Calculated properties

Si(100)-(2×1), with one OH and one H on each dimer, and every OH on the same side of the row, etch step (*Si)2(*SiH)Si(OH) + HF(g) → (*Si)2SiF(OH) + *SiH2 (HF breaking the Si-Si dimer bond), 1.18 nm² cell by transition-state theory on ωB97M-V//r2SCAN+rVV10 (remark: r2SCAN+rVV10 missed its lab check on barriers; a higher saddle may lie on the way; a lower path may exist) -> log10 of the gas-surface reaction rate per open site in s⁻¹ at 1 Torr and 250 °C, gas phase as the initial state -9.4, log10 of the gas-surface reaction rate per open site in s⁻¹ at 1 Torr and 600 °C, gas phase as the initial state -4.3, log10 of the first-order rate constant in s⁻¹ for reaction of the adsorbed reactant at 25 °C -18.7, log10 of the first-order rate constant in s⁻¹ for reaction of the adsorbed reactant at 250 °C -5.0, log10 of the first-order rate constant in s⁻¹ for reaction of the adsorbed reactant at 600 °C 2.4
amorphous SiO2 with 4.1 OH per nm², etch step (*O)3SiF + CH3F(g) → (*O)2SiF2 + *OCH3 (CH3F breaking the Si-O back bond), at the Si that starts bonded to F at 1.58, O at 1.60, O at 1.61 and O at 1.63 Å, whose 1.63 Å bond breaks, 1.45 nm² cell by transition-state theory on HSE06-D3(BJ)//r2SCAN+rVV10 (remark: r2SCAN+rVV10 missed its lab check on barriers; one patch of a glass that a learned potential made; one site of one small amorphous model; the reference surface relaxed to a lower form; the surface is metastable, as it has a lower form) -> log10 of the elementary-step rate per free surface site in s⁻¹ from the gas at p = 1 Torr and T = 25 °C -38.4, log10 of the elementary-step rate per free surface site in s⁻¹ from the gas at p = 1 Torr and T = 250 °C -21.0, log10 of the elementary-step rate per free surface site in s⁻¹ from the gas at p = 1 Torr and T = 600 °C -11.4, base-10 logarithm of the first-order rate constant in s⁻¹ for reaction of the adsorbed reactant at 25 °C -34.1, base-10 logarithm of the first-order rate constant in s⁻¹ for reaction of the adsorbed reactant at 250 °C -14.5, base-10 logarithm of the first-order rate constant in s⁻¹ for reaction of the adsorbed reactant at 600 °C -4.0
β-Si<sub>3</sub>N<sub>4</sub>(0001) slab capped with 6.0 NH<sub>2</sub>/nm² and 6.0 NH/nm², etch step (*N)2(*NH)SiCl + HF(g) → (*N)2(*NH)SiF + HCl(g) (HF replacing Cl), in-plane cell area of 1.50 nm² by transition-state theory on r2SCAN+rVV10 (remark: this method missed its lab check on barriers) -> log10 of the elementary-step rate per free surface site in s⁻¹ from the gas at p = 1 Torr and T = 25 °C -12.5, log10 of the elementary-step rate per free surface site in s⁻¹ from the gas at p = 1 Torr and T = 250 °C -5.7, log10 of the elementary-step rate per free surface site in s⁻¹ from the gas at p = 1 Torr and T = 600 °C -2.0, base-10 logarithm of the first-order rate constant in s⁻¹ for reaction of the adsorbed reactant at 25 °C -11.1, base-10 logarithm of the first-order rate constant in s⁻¹ for reaction of the adsorbed reactant at 250 °C -0.8, base-10 logarithm of the first-order rate constant in s⁻¹ for reaction of the adsorbed reactant at 600 °C 4.6
clean Si0.5Ge0.5(001)-2×1, strained to the lattice of Si (−2.0%), reaction PH3(g) → PH2* + H* (dissociative adsorption) at the two atoms of one dimer (bare Ge and bare Ge), 2.36 nm² cell by transition-state theory on rev-vdW-DF2//r2SCAN+rVV10 (remark: r2SCAN+rVV10 missed its lab check on barriers; one random arrangement of the alloy) -> common logarithm of the barrier-crossing frequency per free site, in s⁻¹, from the gas at 1 Torr and 400 °C 1.3, common logarithm of the barrier-crossing frequency per free site, in s⁻¹, from the gas at 1 Torr and 600 °C 1.6, common logarithm of the barrier-crossing frequency per free site, in s⁻¹, from the gas at 1 Torr and 800 °C 1.8, common logarithm of the barrier-crossing frequency per free site, in s⁻¹, from the gas at 1 Torr and 1000 °C 2.0